Computed values

AlCdCsSb2 (Cmme); r2SCAN+rVV10; average partial charge on cesium by Bader partitioning 0.77 e; average partial charge on cadmium by Bader partitioning 0.20 e; average partial charge on aluminum by Bader partitioning 1.68 e; average partial charge on antimony by Bader partitioning -1.32 e
AlMo3O14Sr6 (C2); HSE; maximum absolute local magnetic moment on Mo (atomic-sphere integration) 1.32 μB
BaGaSiZn2 (I4mm); r²SCAN; closest Ga–Si contact distance 2.58 Å; closest Zn–Si contact distance 2.60 Å; closest Ba–Ga contact distance 3.39 Å
InO6RuZn2 (C2/c); r²SCAN; VB1–VB2 splitting in the spin channel of the VBM 0.01 eV
La2MgPd3Zn4 (P-4m2); r²SCAN; spectral position of the reflectivity minimum 400 nm; reflectance at the dip 44 %
RuSb2Sc (P4/nmm); r²SCAN; average partial charge on scandium by Bader partitioning 1.58 e; average partial charge on ruthenium by Bader partitioning -0.79 e; average partial charge on antimony by Bader partitioning -0.40 e
Cs3RbK2Cl6 (C2/m); r2SCAN+rVV10; volume 36.4 Å3/atom
Al4LaPd2Ru (R-3m); r²SCAN; spectral position of the reflectivity minimum 670 nm; reflectance at the dip 48 %
Cu5Ga2Zn5 (R-3m); r²SCAN; interband ε_2 at 3 eV 16; interband ε_2 at 5 eV 5.1
InIrMgRh (F-43m); r²SCAN; bulk elastic modulus 170 GPa
As3Ba2Ta (Cmce); r2SCAN+rVV10; ΔE_f -1.09 eV/atom
AlMg2Pd (P63/mmc); r²SCAN; volume-normalised absorption cross-section of a small spherical particle in water over 400–700 nm 18 μm²/μm³; volume-normalised absorption cross-section of a small spherical particle in water over 700–1350 nm 4.5 μm²/μm³
Se2TlY (R-3m); r2SCAN+rVV10; conduction-band effective mass 0.79 m0
AsP2Pd8 (C2/m); r²SCAN; ΔE_f -0.44 eV/atom
Ca3PuN4 (P2/c); r²SCAN; closest Pu–N contact distance 2.13 Å; closest Ca–N contact distance 2.42 Å
C15H9Br3N2O2 (P1); r2SCAN+rVV10; 2p orbital population per N atom (occupied states) 3.5; VBM-referenced center of mass of the occupied N 2p partial DOS -5.39 eV; 4p orbital population per Br atom (occupied states) 5.0; VBM-referenced center of mass of the occupied Br 4p partial DOS -2.46 eV